Simulation summary

BaPd₂Ga in Pmmn
functional: r2SCAN+SOC
remark: doubtful: it includes the strain energy of another functional's geometry
E_f: -0.73 eV atom⁻¹

BaCaBi in P4/nmm
functional: HSE06
E_f: -0.83 eV atom⁻¹

Ag₄InSn₂Sb in I4/mmm
functional: LDA
E_f: 0.15 eV atom⁻¹

CsRbLiSb in P2₁/m
functional: HSE06
remark: doubtful: it includes the strain energy of another functional's geometry
E_f: -0.53 eV atom⁻¹

Cd₄S₂SeTe in P-4m2
functional: r2SCAN
E_f: -0.70 eV atom⁻¹

CaAu4In2Sn in R-3m
functional: PBEsol
E_f: -0.34 eV atom⁻¹

SrPtSn in P2₁3
functional: PBEsol
E_f: -0.79 eV atom⁻¹

ZrNbV₂N₄ in P4/mmm
functional: PBEsol
E_f: -1.30 eV atom⁻¹

AgCu2GaTe4 in I-42m
functional: WC
remark: doubtful: it includes the strain energy of another functional's geometry
E_f: -0.11 eV atom⁻¹

Bi₂Ir₂O₇ pyrochlore
functional: BLYP
remark: doubtful: it includes the strain energy of another functional's geometry
E_f: -1.05 eV atom⁻¹

YGa₂AlN₄ in I-4
functional: SevenNet-l3i5 (machine-learned potential)
E_f: -0.88 eV atom⁻¹

Pd₃ZrSSe₄ in P3m1
functional: LDA
remark: doubtful: it includes the strain energy of another functional's geometry
E_f: -0.53 eV atom⁻¹

MoCr3Al2C2 in P3m1
functional: PET-OMat-S (machine-learned potential)
E_f: -0.20 eV atom⁻¹

KYCl₂Br₂ in R3m
functional: LDA
remark: doubtful: it includes the strain energy of another functional's geometry
E_f: -2.22 eV atom⁻¹

K₂TaBiSe₆ in R3
functional: LDA
remark: doubtful: it includes the strain energy of another functional's geometry
E_f: -0.56 eV atom⁻¹

Co₂Ag in I4/mmm
functional: PET-OMat-S (machine-learned potential)
E_f: 0.27 eV atom⁻¹

AuSn₂Sb₃ in Cc
functional: r2SCAN+D3(BJ)
remark: doubtful: it includes the strain energy of another functional's geometry
E_f: 0.02 eV atom⁻¹

Fe₂Co₅Zn in I4/mmm
functional: r2SCAN
E_f: -0.13 eV atom⁻¹

Ir₂Ni in C2/m
functional: SevenNet-0 (machine-learned potential)
E_f: 0.03 eV atom⁻¹

HfTi₂C₂ in P3m1
functional: RPA@r2SCAN
remark: doubtful: it includes the strain energy of another functional's geometry
E_f: -0.71 eV atom⁻¹

NaMnSnO₄ in Cmcm
functional: PBE+U
E_f: -1.87 eV atom⁻¹

N-Nb₂O₅ in C2/m
functional: MACE-MPA-0 (machine-learned potential)
E_f: -2.73 eV atom⁻¹
measured: Nb2O5 (high-temperature form, P2/m): formation enthalpy = -454 kcal/mol (298 K)

Ga₂TeS in P3m1, 17% unlike-species pairs, P3m1 ordering
functional: r2SCAN
remark: doubtful: it includes the strain energy of another functional's geometry
E_f: -0.54 eV atom⁻¹

RhIn₂ in Fm-3m
functional: BEEF-vdW
E_f: -0.26 eV atom⁻¹

Cu₂GeSeS₂ in Cc
functional: SOGGA
E_f: -0.29 eV atom⁻¹

AgAlGeO4 in I-4
functional: r2SCAN
E_f: -1.95 eV atom⁻¹

Sb₄Ta₂O₁₁ in P-1
functional: r2SCAN
E_f: -2.13 eV atom⁻¹

CS₂ in R-3c
functional: SCAN+rVV10
remark: doubtful: it includes the strain energy of another functional's geometry
E_f: 0.22 eV atom⁻¹

KLiTlP in R3m
functional: LDA
E_f: -0.40 eV atom⁻¹

Pb₂HfNbSe₆ in P4/mmm
functional: optB86b-vdW
E_f: -0.51 eV atom⁻¹

WMoS₄ in Amm2
functional: r2SCAN
remark: doubtful: it includes the strain energy of another functional's geometry
E_f: -0.94 eV atom⁻¹

Y₃Co₂Pb₃ in C2/m
functional: r2SCAN
E_f: -0.31 eV atom⁻¹